{"compound": "rhombohedral InGaZnO4 (R3m) with Zr substituting for 25% of the Ga (3.1×10²¹ dopants per cm³)", "system": "crystal with Ga and Zn in separate layers, periodic array of neutral dopants, at the undoped r2SCAN lattice, site symmetry 3m", "method": "r²SCAN", "remark": "not checked against measurements", "interatomic distance from Zr averaged over its first nearest neighbors (1NN) [Å]": 2.010, "minimum nearest-neighbour distance of Zr [Å]": 1.977, "max. Zr NN distance [Å]": 2.070, "displacement Δr of Zr relative to the host lattice site [Å]": 0.03, "average distance from the original host atom to its nearest neighbors before substitution [Å]": 1.932}
{"compound": "beta-Si3N4", "space_group": "P63/m", "system": "La on Si's site", "method": "HSE", "remark": "less sure for a partly filled d or f shell; the host's gap may be too narrow; not checked against measurements", "transition level ε(0/−) measured from the VBM [eV]": 1.83, "transition level ε(0/−) measured down from the CBM [eV]": 3.94}
{"compound": "wurtzite gallium mononitride", "system": "interstitial Ni (Ni_i)", "method": "G0W0@r2SCAN + r2SCAN relaxation energies", "remark": "a lower state may be missing; less sure for a partly filled d or f shell; the host's gap may be too narrow; not converged with the cell's size; not checked against measurements", "transition level ε(+/0) measured from the VBM [eV]": 2.44}
{"compound": "amorphous In-Ga-Zn oxide (In:Ga:Zn = 3:1:1)", "system": "In atom (bonded to 5 O at 2.05 to 2.29 Å), defect-free, quenched sample 1", "method": "LAK on r2SCAN geometries", "remark": "such values missed their lab check, which had only other elements; a learned potential made the glass", "C_Q (e²qQ/h) of ¹¹⁵In [MHz]": 151}
{"compound": "N on O's site in amorphous In-Ga oxide (In:Ga = 3:1)", "system": "charge +1, as N bonded to an O, with O bonded to Ga at 1.95 Å, Ga at 2.16 Å, and N bonded to Ga at 1.94 Å, Ga at 1.99 Å, In at 2.22 Å", "method": "r²SCAN", "remark": "a learned potential made the glass", "O–N bond length [Å]": 1.551, "highest defect-mode frequency in the harmonic, fixed-host approximation [1/cm]": 768, "QTAIM charge of that O atom [e]": -0.90, "QTAIM charge of that N atom [e]": -0.93}
{"compound": "Ir (iridium)", "space_group": "#225", "system": "freestanding (111) thin film (t = 0.67 nm), slab of 3 atomic layers, ordered H adlayer (7.8 atoms/nm²) on the top surface, 300 K, transport along [1-21]", "method": "RPBE on rescaled r2SCAN geometries", "remark": "not checked against measurements", "ballistic conductance per unit width [G₀/nm]": 13.6, "ballistic conductance per unit cross-sectional area [×10¹⁵ S/m²]": 1.56, "specific ballistic conductance (G/A) divided by its bulk value": 0.792, "σ/σ_bulk (same constant τ)": 0.637, "ballistic conductance ratio G/G_clean (same crystallographic direction)": 0.776}
{"compound": "aqueous cleavage of the Si-O bond of Si((CH2)3NH2)(OH)2-OSiH3 (a cluster model of a low-k film or a silane's monolayer) by HF", "system": "3 extra explicit H2O, [etchant] = 1 M, associative pathway", "method": "B3LYP-D4/C-PCM", "remark": "this method missed its lab check", "Gibbs free energy at 25 °C of the upper point relative to the lower point (points taken from the ωB97M-V barrier) [kJ/mol]": 68.4}
{"compound": "V_O in a-Ga-Zn-O (Ga:Zn = 1:5)", "system": "N = 150 atoms, sample 4", "method": "r2SCAN + transition-state theory", "remark": "a learned potential made the glass; not checked against measurements", "log₁₀(D / cm² s⁻¹) at 100 °C for EF = E_CBM, including trapping at q = 0": -17.9, "log₁₀(D / cm² s⁻¹) at 200 °C for EF = E_CBM, including trapping at q = 0": -14.3, "log₁₀(D / cm² s⁻¹) at 300 °C for EF = E_CBM, including trapping at q = 0": -12.0, "log₁₀(D / cm² s⁻¹) at 400 °C for EF = E_CBM, including trapping at q = 0": -10.4}
{"compound": "phosphorus substituting for silicon at the (211) twin boundary in C11b MoSi2", "system": "replacing Si at the most compressed boundary site, coverage of one solute atom per 0.85 nm²", "method": "r²SCAN", "remark": "not checked against measurements", "E_seg relative to a substitutional site in bulk MoSi2 (negative if bound) [eV]": -0.34}
{"compound": "the gas-phase dissociation CF3CH=CHF → CF3 + CHF=CH", "system": "parent molecule: (E)-1,3,3,3-tetrafluoropropene", "method": "ωB97M-V//ωB97X-D3(BJ)", "remark": "not checked against measurements", "BDE at 0 K [eV]": 4.84}
{"compound": "Ga-As bond breaking by H3PO4(aq) in GaAs modeled as a Ga(OH)2(H2O)-AsH2 cluster", "system": "no further explicit waters, etchant at 1 mol/L, a path on which the metal first binds the new group", "method": "LC-ωPBE-D3(BJ)/SMD//B3LYP-D4", "remark": "this method missed its lab check; no saddle was found, so a constrained structure stands in for it; includes the metal's uptake of water; the metal may hold too few waters", "free energy at 25 °C of the third activated complex (cleavage of the Ga-As bond) with the separated reactants taken as zero [kJ/mol]": -14.2}
{"compound": "dimer-reconstructed Si(100)-(2×1) surface with each dimer atom capped by one H", "system": "etch step (*Si)2(*SiH)SiF + H2O(g) → (*Si)(*SiH)SiF(OH) + *SiH (H2O breaking the Si-Si back bond), 1.18 nm² supercell", "method": "ωB97M-V//r2SCAN+rVV10", "remark": "not checked against measurements", "binding energy of the reactant on the surface before reaction (negative if bound) [eV]": -0.37, "reaction energy from the separated reactants to the product [eV]": -0.48}